formula & symmetry & case & functional & remark & result & measured \\
\hline
CsClF2(100) slab & C2/m & d_slab = 12.5 Å & r²SCAN & - & mean NN distance 2.139 Å; height difference between the highest and lowest nuclei in the film 10.51 Å; minimum nearest-neighbour distance 1.841 Å & - \\
TiSn2S2Te2Se2 & C2/m & - & DFT-LDA & doubtful: it includes the strain energy of another functional's geometry & mixing enthalpy with respect to C2/m TiSn2S2Se4 and C2/m TiSn2S2Te4 6.584 meV atom⁻¹ & - \\
Cu6BiO8 & Fm-3m & neutral Bi interstitial, 30-atom cell, from the pure elements & BLYP & doubtful: it includes the strain energy of another functional's geometry & ΔE_f 2.09 eV & - \\
BePbSb2 & I-42d & - & r²SCAN & - & density of states within about 0.4 eV of the Fermi energy 0.139 states/eV per atom & - \\
InAl5N5P & Cm & V_N (q = 0) (site 4 of 5), 36-site supercell & GGA-PBEsol & - & density of states within about 0.4 eV of the Fermi energy 0.104 states/eV per atom & - \\
Ba2SrCaO4 & P4/mmm & - & GGA-PBEsol & - & VRH shear modulus G 47.37 GPa; VRH Young's modulus 120.3 GPa; highest Γ-point phonon frequency of the simulation cell 311.6 cm^-1; Poisson's ratio (Hill) 0.270; polycrystalline P-wave velocity 5.327 km s⁻¹; shear sound speed (polycrystalline) 2.992 km s⁻¹ & - \\
Ca3Ir4Ge4 & I-43m & neutral Ge-on-Ir antisite, 33-atom cell & SG4 & - & density of states within about 0.4 eV of the Fermi energy 0.293 states/eV per atom & - \\
Mo3S5Se & P3m1 & - & HSE & - & calculated maximum bandgap in the neighbourhood of the Fermi energy 1.079 eV; calculated HOMO-LUMO energy gap ΔE_HL 1.079 eV & - \\
ZnAlNO(100) slab & Pca2_1 & d_slab = 5.5 Å & HSE & - & calculated minimum vertical band gap 3.323 eV & - \\
Ag2HgGeTe4 & I-4 & - & rSCAN & doubtful: it includes the strain energy of another functional's geometry & formation enthalpy -0.14 eV atom⁻¹ & - \\
Nb3VO8 & Pm & - & DFT-LDA & - & density of states within about 0.4 eV of the Fermi energy 0.614 states/eV per atom; spin polarization near E_F 19.10 %; max. atomic spin moment m_s 1.945 μB & - \\
K2NaGaI4 & P2/m & Se_I (next to 2 Ga, 3 K and 1 Na), 6.25% Se doping & GGA-PBEsol & - & total magnetization of the cell 1 μB & - \\
LaAu2ZnAl2 & P-3m1 & (11-20) surface, 8.8 Å film & r2SCAN+SOC & doubtful & density of states within about 0.2 eV of the Fermi energy 0.508 states/eV per atom & - \\
Cu2HgSnS2Te2 & C2 & Mg substituting for Cu, 1 in 8 & HSE & - & density of states within about 0.4 eV of the Fermi energy 0.175 states/eV per atom & - \\
UN & Fm-3m & - & GGA-PBEsol & - & incompressibility 238 GPa & bulk modulus 203 GPa \\
Cu2NiIn & Cmcm & - & GGA-PBEsol & - & optical constant n at 589 nm 2.415; optical constant n at 193 nm 1.202; extinction coefficient at 193 nm 1.927 & - \\
AgHg2InS4(010) slab & Cm & d_slab = 10.3 Å & r²SCAN & - & mean NN distance 2.457 Å; height difference between the highest and lowest nuclei in the film 8.784 Å; minimum nearest-neighbour distance 2.331 Å & - \\
Pt3Se4 & I4_1/amd & Ni_Pt (6-fold site), substituted fraction x = 1/12 & GGA-PBEsol & - & density of states within about 0.4 eV of the Fermi energy 0.390 states/eV per atom & - \\
MgLaCuZn & F-43m & Au substituting for Mg, 1 in 8 & r²SCAN & - & substitution energy -0.17 eV & - \\
InGa6P7 & R3m & - & r²SCAN & - & lattice parameter a 3.897 Å; lattice parameter c 67.04 Å & - \\
AuCoS2 & R-3m & - & SevenNet-0 (machine-learned potential) & - & formation enthalpy -0.31 eV atom⁻¹ & - \\
Pt7Al & Fm-3m & Ga_Al, substituted fraction x = 1/4 & optB86b-vdW & doubtful: it includes the strain energy of another functional's geometry & substitution energy 0.89 eV & - \\
CoTeO3 & Pnma & - & r2SCAN+rVV10 & not the ground state & atomic volume 11.8 Å^3/atom & - \\
Ag4AlGa3S8 & C2 & - & sX-LDA & doubtful: it includes the strain energy of another functional's geometry & mixing enthalpy with respect to I-42d AgGaS2 and I-42d AgAlS2 0.294 meV atom⁻¹ & - \\
rhombohedral Fe3B7O13Cl & - & V_B (q = 0) (site 3 of 3), 48-atom simulation cell, with respect to the elemental phases & r2SCAN-L & doubtful: it includes the strain energy of another functional's geometry & ΔE_f 5.44 eV & - \\
ZrCuGa(11-20) slab & P-6m2 & d_slab = 10.4 Å & r²SCAN & - & work function 4.31 eV & - \\
Ag2TeI6 & R-3 & - & r2SCAN+D3(BJ) & - & incompressibility 17 GPa & - \\
Au5CuBi & P4/mmm & Ag substituting for Cu, 1 in 4 & r²SCAN & - & density of states within about 0.4 eV of the Fermi energy 0.339 states/eV per atom & - \\
Mo3Si5C8 & R3m & - & MACE-MPA-0 (machine-learned potential) & - & VRH shear modulus G 99.55 GPa; VRH Young's modulus 252.0 GPa; elastic tensor component C11 326.5 GPa; elastic tensor component C12 90.04 GPa; elastic tensor component C13 110.5 GPa; elastic tensor component C33 339.9 GPa & - \\
Al5P2As2Sb & R3m & - & SevenNet-l3i5 (machine-learned potential) & - & elastic tensor component C44 28.11 GPa; Poisson's ratio (Hill) 0.290; empirical Vickers hardness estimate 4.727 GPa; polycrystalline P-wave velocity 5.659 km s⁻¹; shear sound speed (polycrystalline) 3.076 km s⁻¹; Debye characteristic temperature from elastic data 356.6 K & - \\
La5CS4(110) slab & I4/m & d_slab = 6.4 Å & optB88-vdW & - & density of states within about 0.2 eV of the Fermi energy 0.525 states/eV per atom & - \\
CaAl2Te4 & Cccm & Bi_Te (site 2 of 2), substituted fraction x = 1/16 & HISS & - & calculated HOMO-LUMO energy gap ΔE_HL 0.960 eV; total magnetization of the cell 1 μB; max. atomic spin moment m_s 0.310 μB & - \\